First-principles data

r²SCAN+rVV10 run on ThCs₂Br₆ (Fm-3m) finished: volume = 38.2 Å³/atom
r²SCAN run on Hf2ZrO6 (Pmn21) finished: volume = 11.2 Å³/atom
r²SCAN run on YSnGe (Cmcm) finished: volume = 23.9 Å³/atom
r²SCAN run on ordered InAs₀.₅P₀.₅ (P-4m2) finished: volume = 27.1 Å³/atom